First-principles data

According to r²SCAN ΔSCF on r²SCAN+rVV10 geometries, a surface Ru atom (bonded to 9 Ru, and to O of the adsorbate; level with the adsorbate-free surface's top heavy atom; one of 2 alike) beside intact adsorbed acetylacetone (enol) on pristine Ru(0001) (surface coverage 0.99 nm⁻²) (remark: its lab check passed, but had no case like this) has an EB(Ru 3d5/2) (EF = 0, calibrated to one experimental line) of 279.81 eV, a Ru 3d5/2 binding energy shift relative to the substrate peak of -0.19 eV, a Ru 3d5/2 initial-state shift vs. the substrate line of -0.14 eV and a Ru 3d5/2 core-level shift from the substrate line (final-state part only) of -0.05 eV.
According to transition-state theory on ωB97M-V//PBE0-D3(BJ), the gas-phase reaction GeMe3(O2CH) → GeHMe3 + CO2 (remark: not checked against measurements) has a decadic logarithm of k∞ in s⁻¹ at a temperature of 200 °C of -9.5, a decadic logarithm of k∞ in s⁻¹ at a temperature of 300 °C of -5.5 and a decadic logarithm of k∞ in s⁻¹ at a temperature of 400 °C of -2.7.
At the r²SCAN+rVV10 level, monoclinic (P21/c) HfO2 with Ca on 3.12% of the cation sites and compensating vacancies on 1.56% of the O sites (clamped to the polar phase's (001) plane at +2% biaxial strain, in its own lowest orientation, one quasi-random Hf31CaO63 cell) shows a mean BEC of Ca of 2.54 e, a mean BEC of Hf of 5.11 e and a mean BEC of O of -2.55 e.
At the HSE06 on r²SCAN geometries level, an In atom (bonded to 5 O; 3.25 Å from the defect) at interstitial H (charge -1; as H on metal; nearest metals Zn at 1.6 Å, Zn at 1.7 Å, Zn at 2.9 Å, Zn at 3.1 Å and In at 3.3 Å) in amorphous InGaZnO4 with a low mass density of 5.53 g cm⁻³ (remark: such values missed their lab check, which had only other elements; a learned potential made the glass; usually not the lowest form at this charge) shows a C_Q(¹¹⁵In) of 150 MHz.
According to ωB97X-D3(BJ), gaseous WI3 (name: tungsten triiodide) has a Hirshfeld charge q(W) of 0.21 e, a charge on each iodine atom by Hirshfeld partitioning of -0.07 e, a Hirshfeld atomic spin population of tungsten of 2.67 and a Hirshfeld spin on each I of 0.11.
At the LAK on r²SCAN geometries level, a Zn atom (bonded to 4 O; 3.66 Å from the defect) at interstitial H (charge -1; as a hydroxyl; nearest metals Zn at 2.3 Å, Zn at 2.4 Å, Zn at 2.4 Å, Zn at 2.5 Å and In at 2.8 Å) in amorphous indium-zinc oxide (1:5 In:Zn) (remark: such values missed their lab check; a learned potential made the glass; it may ionize in a larger cell; metals trap two of the electrons, and in HSE06 such forms are almost never as stable as charge +1) shows a C_Q(⁶⁷Zn) of 28.9 MHz.
At the r²SCAN+rVV10 level, the reaction [C6H5N]H* + Hf(NMe2)4 → [C6H5N]Hf(NMe2)3* + HNMe2 (Hf(NMe2)4 = tetrakis(dimethylamido)hafnium) at a full inhibitor layer of aniline (bound by aniline + OH* → C6H6N* + H2O; 3.6 per nm²) on wz-CoO(0001) with 5.7 bridging OH nm⁻², as a model of the native oxide on cobalt (surface cell area 1.40 nm²) shows a Bader partial charge on the reacting H atom in the transition-state structure of 0.40 e and a Bader partial charge on the reacting Hf atom in the transition-state structure of 2.42 e.
At the r²SCAN+rVV10 level, the reaction Hf(NMe2)4 → C8H23HfN4* + H* (by C-H scission; Hf(NMe2)4 = tetrakis(dimethylamido)hafnium) at a full inhibitor layer of (dimethylamino)dimethyl(octyl)silane (bound by SiMe2(nOct)(NMe2) → SiC12H28N* + ½ H2; 1.3 per nm²) on bare Cu(111) surface (surface cell area 1.48 nm²) (remark: an unconfirmed saddle; the inhibitors move aside, over an unknown barrier) shows a Bader partial charge on the reacting C atom in the transition-state structure of 0.57 e and a Bader partial charge on the reacting H atom in the transition-state structure of -0.27 e.
According to PBEsol (partly with r²SCAN force constants) + T-matrix and Boltzmann transport, the point defect Fe_In in cubic In2O3 (S6-symmetric In site, charge +2, 3 unpaired electrons, no free-carrier scattering) (remark: the same calculation in r2SCAN missed its lab check on dopants that give free carriers; the defect's scattering is probably a little low; leaves out scattering by the defect's spin or reorientation; the change in the bonds probably reaches beyond the atoms calculated) has a defect density required to reduce the lattice thermal conductivity by 10% at 300 K of 7.9e+19 cm^-3.
According to r²SCAN + T-matrix and Boltzmann transport, Mo on C's site in 4H-SiC (P63mc) (4H polytype, hexagonal (h) C site, charge +2, Mo relaxed off the site, like an interstitial beside a vacancy, no free-carrier scattering, averaged over directions) (remark: this method missed its lab check on dopants that give free carriers; the defect's scattering is probably a little low) has a lattice thermal conductivity at 300 K for a defect concentration of 1 × 10¹⁷ cm⁻³ of 426 W m-1 K-1, a lattice thermal conductivity at 300 K for a defect concentration of 1 × 10¹⁸ cm⁻³ of 401 W m-1 K-1, a phononic thermal conductivity at 300 K with 1 × 10¹⁹ defects per cubic centimetre of 284 W m-1 K-1 and a κL at 300 K with 1 × 10²⁰ defects/cm³ of 121 W m-1 K-1.
At the r²SCAN ΔSCF on r²SCAN+rVV10 geometries level, an O atom (bonded to W) of intact adsorbed WOCl4 on a-Al2O3 (7.2 OH/nm²) (surface coverage 0.90 nm⁻²) (remark: its lab check passed, but had no case like this; one small patch, and a learned potential made the glass; the surface is metastable, as it has a lower form; a bond of the surface opens; less sure, as electrons probably drifted into a level that the hole pulls down) shows an O 1s binding energy (referenced to the vacuum level of the adsorbate-free surface, calibrated to one measured line) of 536.58 eV, an O 1s binding energy shift relative to the substrate peak of 0.55 eV and an O 1s core-level shift from the substrate line (final-state part only) of -1.21 eV.
According to B2GP-PLYP-D3(BJ)//ωB97X-D3(BJ), the gas-phase dissociative ionization e⁻ + Re(NMe2) → Re⁺ + NMe2 + 2 e⁻ (remark: not checked against measurements) has a minimum energy thermochemically required for the reaction at 0 K of 10.17 eV.
At the PBE0-D3(BJ) level, gaseous Rh(thd)(cod) (cod: 1,5-cyclooctadiene, thd: 2,2,6,6-tetramethyl-3,5-heptanedionato) shows a d_Rh-O (central atom-ligand bond) of 2.032 angstrom, a shortest Rh-C bond length (center to ligand) of 2.087 angstrom, a maximum Rh-C distance between the central atom and its ligands of 2.103 angstrom, an IAO net atomic charge on the central rhodium atom of 0.67 e and a central-atom Rh charge from Bader charge analysis of 0.70 e.
According to r²SCAN+rVV10//rev-vdW-DF2, the reaction Ti(CH3CH(CH3)O)4(g) + 2 SiCl4(g) + 2 H2(g) → TiSi2(s) + 4 CH3C(CH3)O(g) + 8 HCl(g) (remark: this method missed its lab check, putting depositions too far uphill) has an E_elec(products) − E_elec(reactants) of 12.46 eV, a thermodynamic driving force as ΔG of reaction at 200 °C, each gas at 1 bar of 6.43 eV, a thermodynamic driving force as ΔG of reaction at 300 °C, each gas at 1 bar of 5.31 eV and a thermodynamic driving force as ΔG of reaction at 400 °C, each gas at 1 bar of 4.20 eV.
According to transition-state theory on ωB97M-V//r²SCAN+rVV10, the reaction OH* + BuPO3H2 → O2P(OH)Bu* + H2O (BuPO3H2 = butylphosphonic acid) on hydroxylated monoclinic ZrO2 (-111) surface with a bridging OH density of 4.5 nm⁻² (supercell area 1.33 nm², p_gas = 10 Pa) (remark: r2SCAN+rVV10 missed its lab check on sticking probabilities; an upper limit; no saddle was found; with estimated vibrations) has a log10 of the reactive sticking coefficient at 250 °C of 0.0.
At the RPBE on r²SCAN+rVV10 geometries level, individual Ru atom on a free-standing 1H-WSe2 membrane with a defect cut from its upper face by removing one W and three Se atoms bonded to it (remark: the same calculation in r2SCAN+rVV10 missed its lab check) shows an Eb at the lowest-energy site, relative to the free atom (positive = bound) of 6.50 eV, a penetration transition-state energy vs. free atom of -5.17 eV, a relative energy of the deepest site (zero: adatom on pristine sheet) of -4.90 eV and a saddle-point energy for permeation through the sheet, relative to an adatom on the pristine sheet of -3.56 eV.
At the ωB97M-V/C-PCM//B3LYP-D4 level, acid hydrolysis of the Si–N bond in the silicon nitride cluster model Si(NH2)(OH)2-NH2 by H3O⁺ in aqueous solution (extra explicit waters: 3, etchant: 1 M, mechanism: associative) (remark: this method missed its lab check; in ωB97M-V/SMD it lies below a neighboring minimum, so is no barrier from that side) shows a G(TS2) − G(separated reactants) for H transfer at 25 °C of -9.3 kJ mol⁻¹ and a ΔG‡ of TS3 (step with 2 H transfers) with respect to the separated reactants at 25 °C of -4.3 kJ mol⁻¹.
According to r²SCAN+rVV10, a C atom (in a molecule with no bond to the surface; bonded to O and 2 C; one of 2 alike) of intact adsorbed acetylacetone (enol) on α-cristobalite SiO2 (101) with silanol number αOH = 4.9 nm⁻² (single silanols) (surface coverage 0.61 nm⁻²) has a C–O bond length of 1.27 angstrom, a minimum C–C bond length of 1.42 angstrom, a length of the longest carbon–carbon bond of 1.49 angstrom and a vertical position with respect to the top non-H surface atom prior to adsorption of 1.5 angstrom.
At the r²SCAN+rVV10 level, a shorted capacitor of wurtzite Al0.67Sc0.33N (0001) between Nb(110) electrodes (8 cation planes thick, ordered alloy with zigzag chains of the rarer cation, bcc Nb strained to fit the film, abrupt single-domain model, planes counted from the interface that the polarization points away from) (remark: not checked against measurements; the electrode is strained by up to 5.1%) shows a DOS(EF) of cation plane 7 of 0.012 per eV per cation and a DOS(EF) of cation plane 8 of 0.058 per eV per cation.
According to r2SCAN, cleavage along a (111) plane doped with Mn at Al sites in Al (Fm-3m) (Mn coverage 3.63 atoms nm⁻² or 1 per 4 primitive 1×1 cells, no net cell charge, cleavage through a 2.30 Å interlayer gap) has a largest magnetic moment on any atom after rigid separation by 2.2 Å of 3.63 Bohr magnetons and a largest site magnetic moment with the two halves moved rigidly far apart of 3.63 Bohr magnetons.
According to r2SCAN, vacancy-assisted Al migration in Hf (P63/mmc) (substituting for Hf, as a complex with a vacant Hf site) (remark: this method missed its lab check on differences between solutes) has an activation energy of diffusion with equilibrium vacancies of 3.61 eV and an extrinsic diffusion activation energy (fixed vacancy concentration) of 1.09 eV.
According to rev-vdW-DF2, Ga in place of one Si atom 0.6 Å below the Si-terminated hexagonal MoSi2(10-11) surface (remark: this method missed its lab check on pure metals) has a substitution energy E_sub with GaH3 gas minus 3/2 H2 as the Ga reservoir and solid Si as the Si reservoir of -1.50 eV and an E_seg (vs. equivalent site 4.5 Å deep, negative when this site is preferred) of -0.51 eV.
According to HSE06//r²SCAN+rVV10, the removal of one surface atom as H2O(g) on reconstructed fluorinated rutile TiO2(110) surface with terminal and bridging F, after adsorption of 5.2 HF/nm² (1.15 nm² supercell) (remark: not checked against measurements; a rebuilt layer, which a real surface needn't reach; an upper bound; sensitive to the slab's thickness) has an energy cost of removal at the easiest site found, with any ligands abstracted from the surface of 1.02 eV.
According to r²SCAN molecular dynamics, the recoil ejection of Br from the surface of Si(111), with one H on each top Si atom, then modified (H replaced by Br: 2.6 per nm²) (kick along the outward normal to the Br atom, which has 1 Br-Si bond to the surface and is outermost, 1.15 nm² cell at 0 K, one trajectory after a recoil of 4.817 eV) has a magnetic moment from the spin density inside the Br's atomic spheres at a simulation time of 16.19 fs of 0.00 Bohr magnetons, a magnetic moment from the spin density inside the Br's atomic spheres at a simulation time of 33.79 fs of 0.00 Bohr magnetons, a magnetic moment from the spin density inside the Br's atomic spheres at a simulation time of 55.79 fs of 0.00 Bohr magnetons, a magnetic moment from the spin density inside the Br's atomic spheres at a simulation time of 82.19 fs of 0.00 Bohr magnetons and a magnetic moment from the spin density inside the Br's atomic spheres at a simulation time of 117.39 fs of 0.42 Bohr magnetons.
According to PBEsol ΔSCF on r²SCAN+rVV10 geometries, a surface Mo atom (bonded to 10 Mo, and to Cl of the adsorbate; level with the adsorbate-free surface's top heavy atom; one of 4 alike) beside reacted HfCp2Cl2 (split into C10H9ClHf (on Mo), H (on Mo) and Cl (on Mo)) on pristine Mo(110) (surface coverage 0.89 nm⁻²) (remark: its lab check passed, but had no case like this; other products may be lower) has an EB(Mo 3d5/2) (EF = 0, calibrated to one experimental line) of 227.70 eV and a Mo 3d5/2 binding energy shift relative to the substrate peak of -0.20 eV.
According to transition-state theory on HSE06-D3(BJ)//r²SCAN+rVV10, the reaction Ge-H* + Sn(NMe2)4 → Ge-Sn(NMe2)3* + HNMe2 (ligand exchange on a hydrogen-ended surface) on Ge(100)-(2×1), with one H on each dimer atom (1.28 nm² cell) (remark: not checked against measurements) has a log10(k/s⁻¹) from the adsorbed state at 100 °C of 9.8, a log10(k/s⁻¹) from the adsorbed state at 200 °C of 10.4, a log10(k/s⁻¹) from the adsorbed state at 300 °C of 10.8 and a log10(k/s⁻¹) from the adsorbed state at 400 °C of 11.0.
At the B2GP-PLYP-D3(BJ)//ωB97X-D3(BJ) level, gaseous CrBr4 (name: chromium tetrabromide) (remark: not checked against measurements; the double hybrid and the other functionals disagree; spin-contaminated) shows a vertical IE of 10.95 eV.
At the r²SCAN with semicore states level, an O atom (bonded to 1 In, 2 Ga and 1 Zn at 1.94 to 2.09 Å) in amorphous oxide with a metal composition of In:Ga:Zn = 1:3:2 (undefected host, quenched structure no. 7) (remark: such values missed their lab check; a learned potential made the glass) shows a ¹⁷O quadrupole coupling C_Q (eQV_zz/h) of 1.68 MHz.
According to rev-vdW-DF2, NH2* + O* → NH* + OH* on Al-terminated Al3Ta(110) has a r(N···H) of the scissile bond in the transition structure of 1.52 angstrom, a length of the forming H-O bond in the transition state of 1.14 angstrom, an absolute value of the transition-state imaginary frequency, frozen slab of 648 1/cm, a Bader charge on the adsorbate in the transition state (net) of -2.55 e and a ZPVE correction to the forward barrier height of -0.15 eV.
According to optB88-vdW//rev-vdW-DF2, cleavage of hydrogen from surface-bound CH3CH, with CH2CH and H both staying adsorbed, on CoSi2(111) terminated by silicon (remark: not checked against measurements) has a ΔE of reaction with adsorbates at infinite separation of 0.10 eV.
At the r2SCAN level, a Zn atom (neighbours O at 1.94, 1.99, 2.07 and 2.08 Å; H at 1.86 Å; nearest metal Zn at 2.90 Å; 1.86 Å from the defect) at an O vacancy holding two H (charge +1; as two H on metals; the missing O was bonded to 1 Ga and 2 Zn; nearest metals Ga at 1.9 Å, Zn at 2.0 Å, Zn at 2.2 Å, Zn at 3.2 Å and Ga at 3.3 Å) in amorphous oxide with a metal composition of In:Ga:Zn = 1:1:2 (remark: a learned potential made the glass; the structure isn't a minimum in HSE06; the isotropic part lacks core polarization; this form is never the stable one in HSE06) shows a Fermi contact term a_iso for ⁶⁷Zn of -30.4 MHz, a ⁶⁷Zn hyperfine tensor eigenvalue closest to zero of -18.4 MHz, an intermediate-magnitude principal component of the zinc-67 hyperfine interaction of -33.6 MHz and a ⁶⁷Zn hyperfine principal value (largest in magnitude) of -39.1 MHz.
At the r²SCAN + a Boltzmann size-effect model level, LaPd (Cmcm) (monocrystalline with (100) top facet, current flow along [001], zero surface specularity) (remark: not checked against measurements; its bulk resistivity comes from a calculation that missed its lab check) shows a film resistivity ρ at t = 5 nm, T = 295 K of 22.6 μΩ cm, a film resistivity ρ at t = 10 nm, T = 295 K of 20.0 μΩ cm and a film resistivity ρ at t = 20 nm, T = 295 K of 18.6 μΩ cm.